At the DFT-r2SCAN level, the 11 non-hydroxyl O atoms (those within 4 Å of the defect) at interstitial H (charge -1; as a hydroxyl; nearest metals Zn at 2.1 Å, In at 2.4 Å, Zn at 2.5 Å, Zn at 2.6 Å and Zn at 2.9 Å) in amorphous phase of In-Ga-Zn-O with 5:1:6 cation stoichiometry (remark: not checked against measurements; a learned potential made the glass; the structure isn't a minimum in HSE06; it may ionize in a larger cell; metals trap two of the electrons, and in HSE06 such forms are almost never as stable as charge +1; includes a lasting rearrangement of the glass; without the cell's charged background, about 0.2 eV higher per unit of positive charge) shows an average initial-state O 1s BE shift vs. the same atoms in the defect-free cell of 0.10 eV. At the PBEsol on HSE06+D3(BJ) geometries level, the model's 2 O atoms bonded to one Al and one H in the amorphous Al2O3 in a stack of amorphous Al2O3 on single-layer WSe2 (remark: atoms' shifts narrowly missed their lab check; one small model of the interface) shows a site-averaged O 1s XPS binding energy shift from the mean peak position inside the amorphous Al2O3 (initial-state approximation) of -0.29 eV, a minimum O 1s binding-energy shift in the initial-state approximation, referenced to the mean line inside the amorphous Al2O3 layer of -0.37 eV and a maximum initial-state O 1s binding energy minus the corresponding average inside the amorphous Al2O3 of -0.20 eV. According to DFT-r2SCAN, the 9 O atoms (those within 4 Å of the defect) at an O vacancy (charge +2; the missing O was bonded to 3 In and 1 Ga; nearest metals In at 2.2 Å, In at 2.3 Å, Ga at 2.3 Å, In at 2.7 Å and In at 3.4 Å) in amorphous InGaZnO4 (cooled at 270 K/ps) (remark: not checked against measurements; a learned potential made the glass; the structure isn't a minimum in HSE06; without the cell's charged background, about 0.2 eV higher per unit of positive charge) has an average initial-state O 1s BE shift vs. the same atoms in the defect-free cell of 0.32 eV. At the DFT-r2SCAN level, the 11 O atoms (those within 4 Å of the defect) at an O vacancy (charge +2; the missing O was bonded to 3 In and 1 Ga; nearest metals In at 2.2 Å, In at 2.3 Å, In at 2.4 Å, Ga at 2.4 Å and In at 3.1 Å) in amorphous In-Ga-Zn oxide (In:Ga:Zn = 4:1:1) (remark: not checked against measurements; a learned potential made the glass; without the cell's charged background, about 0.2 eV higher per unit of positive charge) shows an average initial-state O 1s BE shift vs. the same atoms in the defect-free cell of 0.52 eV. According to PBEsol on HSE06 geometries, the model's 4 O atoms bonded to two Ga, one In and one Zn in the amorphous InGaZnO4 in a stack of amorphous Al2O3 on amorphous InGaZnO4 (remark: atoms' shifts narrowly missed their lab check; one small model of the interface) has a site-averaged O 1s XPS binding energy shift from the mean peak position inside the amorphous InGaZnO4 (initial-state approximation) of 0.01 eV, a minimum O 1s binding-energy shift in the initial-state approximation, referenced to the mean line inside the amorphous InGaZnO4 layer of -0.16 eV and a maximum initial-state O 1s binding energy minus the corresponding average inside the amorphous InGaZnO4 of 0.24 eV. At the DFT-r2SCAN level, the 12 O atoms (those within 4 Å of the defect) at interstitial H (charge -1; as H on metal; nearest metals In at 1.9 Å, In at 2.0 Å, Ga at 3.0 Å, In at 3.1 Å and In at 3.4 Å) in amorphous InGaO_x (In/Ga = 3/1) (remark: not checked against measurements; a learned potential made the glass; usually not the lowest form at this charge; includes a lasting rearrangement of the glass; without the cell's charged background, about 0.2 eV higher per unit of positive charge) shows an average initial-state O 1s BE shift vs. the same atoms in the defect-free cell of 0.07 eV. According to DFT-r2SCAN, the 10 non-hydroxyl O atoms (those within 4 Å of the defect) at interstitial H (charge -1; as a hydroxyl; nearest metals Ga at 2.5 Å, In at 2.7 Å, Ga at 3.2 Å, In at 3.2 Å and Ga at 3.5 Å) in amorphous phase of In-Ga-Zn-O with 2:2:1 cation stoichiometry (remark: not checked against measurements; a learned potential made the glass; it may ionize in a larger cell; metals trap two of the electrons, and in HSE06 such forms are almost never as stable as charge +1; includes a lasting rearrangement of the glass; without the cell's charged background, about 0.2 eV higher per unit of positive charge) has an average initial-state O 1s BE shift vs. the same atoms in the defect-free cell of -0.17 eV. According to PBEsol on HSE06 geometries, the model's 3 O atoms bonded to two Hf and one Si in the amorphous SiO2 on the channel's lower face in a stack of HfO2/SiO2 on s-Si0.75Ge0.25(001) (pseudomorphic to Si) (remark: atoms' shifts narrowly missed their lab check; one small model of the interface; the alloy is an ordered stand-in; includes this model's interface dipole) has an average initial-state O 1s core-level shift relative to the mean binding energy inside the amorphous SiO2 on the top surface of the channel of 0.27 eV, a minimum O 1s core-level binding-energy shift (initial-state approximation, referenced to the mean inside the amorphous SiO2 layer on the upper face of the channel) of 0.11 eV and a maximum initial-state contribution to the O 1s chemical shift with respect to the interior average of the amorphous SiO2 on the channel's upper surface of 0.45 eV. At the DFT-r2SCAN level, the 11 non-hydroxyl O atoms (those within 4 Å of the defect) at interstitial H (charge -1; as a hydroxyl; nearest metals Ga at 2.4 Å, Zn at 2.5 Å, Zn at 2.6 Å, Ga at 2.8 Å and Ga at 3.0 Å) in amorphous In-Ga-Zn oxide (In:Ga:Zn = 1:1:4) (remark: not checked against measurements; a learned potential made the glass; it may ionize in a larger cell; metals trap two of the electrons, and in HSE06 such forms are almost never as stable as charge +1; without the cell's charged background, about 0.2 eV higher per unit of positive charge) shows an average initial-state O 1s BE shift vs. the same atoms in the defect-free cell of -0.05 eV. At the PBEsol on HSE06 geometries level, the model's 2 O atoms bonded to two Al and one Zn in the amorphous Al2O3 in a stack of amorphous Al2O3 on amorphous In3GaZn2O8 (remark: atoms' shifts narrowly missed their lab check; one small model of the interface; includes this model's interface dipole) shows a site-averaged O 1s XPS binding energy shift from the mean peak position inside the amorphous In3GaZn2O8 (initial-state approximation) of -0.36 eV, a minimum O 1s binding-energy shift in the initial-state approximation, referenced to the mean line inside the amorphous In3GaZn2O8 layer of -0.63 eV and a maximum initial-state O 1s binding energy minus the corresponding average inside the amorphous In3GaZn2O8 of -0.08 eV. At the DFT-r2SCAN level, the 13 non-hydroxyl O atoms (those within 4 Å of the defect) at interstitial H (charge +1; as a hydroxyl; nearest metals Ga at 2.4 Å, In at 2.6 Å, In at 2.9 Å, In at 3.1 Å and In at 3.3 Å) in amorphous phase of In-Ga-Zn-O with 10:1:1 cation stoichiometry (remark: not checked against measurements; a learned potential made the glass; includes a lasting rearrangement of the glass; without the cell's charged background, about 0.2 eV higher per unit of positive charge) shows an average initial-state O 1s BE shift vs. the same atoms in the defect-free cell of 0.06 eV. According to PBEsol on HSE06 geometries, the model's 14 O atoms bonded to four Hf in the amorphous HfO2 in a stack of amorphous HfO2 on amorphous SiO2 (model 2) (remark: atoms' shifts narrowly missed their lab check; one small model of the interface) has a site-averaged O 1s XPS binding energy shift from the mean peak position inside the amorphous HfO2 (initial-state approximation) of 0.17 eV, a minimum O 1s binding-energy shift in the initial-state approximation, referenced to the mean line inside the amorphous HfO2 layer of -0.16 eV and a maximum initial-state O 1s binding energy minus the corresponding average inside the amorphous HfO2 of 0.61 eV. At the PBEsol on HSE06 geometries level, the model's 3 O atoms bonded to two Ga and two Zn in the amorphous InGaZnO4 in a stack of simulation model 2 of a non-crystalline SiO2 layer over non-crystalline InGaZnO4 (remark: atoms' shifts narrowly missed their lab check; one small model of the interface) shows a site-averaged O 1s XPS binding energy shift from the mean peak position inside the amorphous InGaZnO4 (initial-state approximation) of 0.37 eV, a minimum O 1s binding-energy shift in the initial-state approximation, referenced to the mean line inside the amorphous InGaZnO4 layer of 0.14 eV and a maximum initial-state O 1s binding energy minus the corresponding average inside the amorphous InGaZnO4 of 0.76 eV. At the DFT-r2SCAN level, the 18 O atoms (those within 4 Å of the defect) at an O vacancy holding two H (charge 0; as two H on metals; the missing O was bonded to 2 In and 2 Zn; nearest metals Zn at 2.0 Å, In at 2.1 Å, In at 2.2 Å, Zn at 2.5 Å and Zn at 3.4 Å) in amorphous phase of In-Ga-Zn-O with 2:1:1 cation stoichiometry (remark: not checked against measurements; a learned potential made the glass) shows an average initial-state O 1s BE shift vs. the same atoms in the defect-free cell of 0.10 eV. At the DFT-r2SCAN level, the 12 non-hydroxyl O atoms (those within 4 Å of the defect) at interstitial H (charge +1; as a hydroxyl; nearest metals In at 2.5 Å, In at 2.7 Å, Zn at 2.8 Å, In at 2.9 Å and In at 3.0 Å) in amorphous phase of In-Ga-Zn-O with 5:1:3 cation stoichiometry (remark: not checked against measurements; a learned potential made the glass; without the cell's charged background, about 0.2 eV higher per unit of positive charge) shows an average initial-state O 1s BE shift vs. the same atoms in the defect-free cell of 0.05 eV. At the DFT-r2SCAN level, the 10 non-hydroxyl O atoms (those within 4 Å of the defect) at interstitial H (charge +1; as a hydroxyl; nearest metals Ga at 2.4 Å, In at 2.6 Å, In at 2.6 Å, Zn at 2.7 Å and In at 2.8 Å) in amorphous In-Ga-Zn oxide (In:Ga:Zn = 3:1:2) (remark: not checked against measurements; a learned potential made the glass; without the cell's charged background, about 0.2 eV higher per unit of positive charge) shows an average initial-state O 1s BE shift vs. the same atoms in the defect-free cell of 0.16 eV.